r2SCAN+rVV10 gives the etch reaction LaF3(s) + HNMe2(g) → LaF2(NMe2)(g) + HF(g) of LaF3(s) in P-3c1 an energy of the overall reaction per atom removed of 6.07 eV.
PBE0-D3(BJ)/SMD//B3LYP-D4 predicts that In-N bond breaking by HF(aq) in InN modeled as an In(OH)2(H2O)-NHIn(OH)2(H2O) cluster (3 extra explicit H2O, [etchant] = 1 M, incoming ligand coordinates to the metal first) (remark: this method missed its lab check; includes the metal's uptake of water; the metal may hold too few waters; forms with a further bridge, which can be much lower, were left out) has a Gibbs free energy of the reactant complex relative to the separated reactants at 25 °C of -47.3 kJ mol⁻¹, a ΔG‡(TS1) vs. separated reactants (In–F formation, 25 °C) of -30.4 kJ mol⁻¹, a Gibbs energy with respect to the infinitely separated reactants of the intermediate with the bond intact and a new group other than water coordinated to the metal at 25 °C of -55.3 kJ mol⁻¹, a ΔG‡ of the second TS (In–N scission with H transfer, 25 °C) measured from the separated reactants of 17.4 kJ mol⁻¹ and a free energy of the product complex with respect to the isolated reactants at 25 °C of -54.2 kJ mol⁻¹.
HSE06-D3(BJ)//r2SCAN+rVV10 with a ωB97M-V cluster correction gives the reaction H(g) + Cl* → HCl(g) (abstraction by a radical) at a surface Ge atom on chlorine-passivated germanium (001) surface with 2×1 periodicity (slab model with a 2.56 nm² lateral cell) (remark: not checked against measurements) an adsorption energy before reaction, E(adsorbed) − E(separated) of 0.01 eV, a reaction energy from separated reactants to separated products of -0.93 eV, an energy of the adsorbed products relative to the separated reactants, before desorption of -1.19 eV and a product desorption energy of 0.26 eV.
HSE06 hybrid DFT gives a hafnium atom occupying an indium lattice site (Hf_In) in ZnInGaO4 in R3m, no. 160 (using elemental reference phases for the atomic chemical potentials) (remark: a hybrid suits this metal reservoir poorly; not checked against measurements) a defect formation energy at mid-gap of -6.28 eV, a most stable charge state with the Fermi level at midgap of 1 e and a defect formation energy at the valence band maximum (q = +1) of -7.79 eV.
ωB97M-V//ωB97X-D3(BJ) gives the gas-phase DEA reaction PH(SiH3) + e⁻ → P(SiH3) + H⁻ (remark: not checked against measurements) a thermochemical threshold at 0 K of 2.51 eV.
CCSD(T)//ωB97X-D3(BJ) predicts that the gas-phase dissociative ionization e⁻ + Si(nPr)Cl → Si(nPr)⁺ + Cl + 2 e⁻ (remark: not checked against measurements) has a thermochemical threshold at 0 K of 11.20 eV.
transition-state theory on ωB97M-V//r2SCAN+rVV10 predicts that the reaction NH2* + aniline → NHPh* + NH3 on a-Si3N4 surface bearing 4.3 NH2 groups and 4.3 NH groups per nm² (A = 1.16 nm², P = 10 Pa) (remark: not checked against measurements; its edge-sharing tetrahedra may be unusually reactive; one patch of a glass that a learned potential made; the slab has a lower form; with estimated vibrations) has an Arrhenius desorption energy E_des of the gaseous product, T = 250 °C of 0.47 eV and a common logarithm of k_des in s⁻¹ for the volatile product at 250 °C of 11.8.
HSE06 (relaxed in HSE06) + transition-state theory with r2SCAN prefactors predicts that oxygen vacancy in amorphous In–Ga–O (In:Ga = 1:2) (simulation cell of 180 atoms, sample ID 7) (remark: a learned potential made the glass; not checked against measurements) has a trap-limited defect diffusivity at 100 °C as log10(D in cm²/s), EF at the CBM, trapping in charge state 0 of -27.6, a trap-limited defect diffusivity at 200 °C as log10(D in cm²/s), EF at the CBM, trapping in charge state 0 of -21.9, a trap-limited defect diffusivity at 300 °C as log10(D in cm²/s), EF at the CBM, trapping in charge state 0 of -18.2 and a trap-limited defect diffusivity at 400 °C as log10(D in cm²/s), EF at the CBM, trapping in charge state 0 of -15.6.
r2SCAN meta-GGA gives an O atom (bonded to 3 Ga; 3.64 Å from the defect) at interstitial H (charge -1; as H on metal; nearest metals Ga at 1.7 Å, Ga at 2.0 Å, Ga at 2.5 Å, Zn at 2.9 Å and Ga at 3.1 Å) in amorphous gallium-zinc oxide (5:1 Ga:Zn) (remark: not checked against measurements; a learned potential made the glass; usually not the lowest form at this charge; without the cell's charged background, about 0.2 eV higher per unit of positive charge; with the core hole its sign may differ) an initial-state oxygen 1s core-electron binding energy minus its mean value in the film without defects of -0.09 eV and a ΔEB(O 1s, initial state) with respect to the same site in the defect-free cell of -0.50 eV.
LAK on r2SCAN geometries gives a Ga atom (neighbours O at 1.83, 1.86 and 1.91 Å; nearest metal Ga at 3.06 Å; 1.82 Å from the defect) with the most spin in its sphere at an O vacancy (charge +1; the missing O was bonded to 3 Ga; nearest metals Ga at 1.8 Å, Ga at 2.1 Å, Ga at 3.0 Å, Ga at 3.2 Å and Ga at 3.3 Å) in a-Ga2O3 (remark: a learned potential made the glass; this form is never the stable one in HSE06) a s contribution to the local spin moment in the PAW sphere of 0.175 electrons, an α minus β p-electron population in the atom's PAW sphere of 0.135 electrons and a d contribution to the atomic spin moment inside the PAW sphere of -0.004 electrons.
r2SCAN+rVV10 gives an unsupported (001) nanosheet comprising 6 cationic layers of orthorhombic Pca21-HfO2 (bulk polarization along c, N in place of O on the positive termination and H⁺ bound to the negative one, 1 of each per 26 Å² cell) (remark: not checked against measurements) a separation of cation layers 1 and 2 (layer 1 at the face with positive polarization charge) of 2.229 Å, a separation of cation layers 2 and 3 (layer 1 at the face with positive polarization charge) of 2.543 Å, a separation of cation layers 3 and 4 (layer 1 at the face with positive polarization charge) of 2.494 Å, a separation of cation layers 4 and 5 (layer 1 at the face with positive polarization charge) of 2.530 Å and a separation of cation layers 5 and 6 (layer 1 at the face with positive polarization charge) of 2.486 Å.
PBE0-D3(BJ)//ωB97X-D3(BJ) predicts that the gas-phase dissociation In(C5Me5)Me → InMe + C5Me5 (remark: not checked against measurements) has a BDE(0 K) of 0.95 eV.
B2GP-PLYP-D3(BJ)//ωB97X-D3(BJ) gives the gas-phase dissociative electron attachment e⁻ + AsH2(OSiMe3) → AsH2 + OSiMe3⁻ (remark: not checked against measurements) a thermochemical threshold at 0 K of 0.54 eV.
r2SCAN+rVV10 gives the reaction H2O → OH* + H* (dissociative adsorption) on bare α-quartz SiO2(0001), closed by siloxane bridges (1.44 nm² cell) (remark: one edge is a state of the slab's back) a highest occupied orbital energy E_HOMO of the unreacted slab (vacuum level at zero) of -8.78 eV and an E_LUMO of the slab vs. vacuum (before the step) of -2.26 eV.
RPBE//r2SCAN+rVV10 predicts that the reaction H(g) + NH2* → NH* + H2(g) (abstraction by a radical) at a surface Si atom on otherwise H-covered 4H-SiC(11-20) (a neighbouring C bears H, 1.07 nm² cell) (remark: r2SCAN+rVV10 missed its lab check on barriers) has a forward reaction barrier from the adsorbed state of 0.34 eV, a transition-state energy relative to the separated reactants of 0.44 eV, a reverse barrier from the adsorbed products of 0.40 eV and an overall barrier height, largest energy difference between any state and a later, higher one, counting desorption of 0.44 eV.
HSE06 on r2SCAN geometries gives GaN (P63mc) at a doping level of 1.2×10²¹ cm⁻³ (2.78% substitution of Ga by Si) (periodic charge-neutral doping, pristine r2SCAN lattice constants, SOC not included) (remark: not checked against measurements) a doping-induced valence band edge shift (aligned at the host cores) of -0.049 eV, a retained spectral weight at the valence band maximum (VBM) of 93 %, a silicon character of the valence band edge of 0.2 %, an energy shift of the bottom of the conduction band on doping, with the cores of the host atoms lined up of -0.176 eV, a conduction-band-edge spectral weight after doping of 99 % and a fraction of the conduction band edge state on silicon of 0.9 %.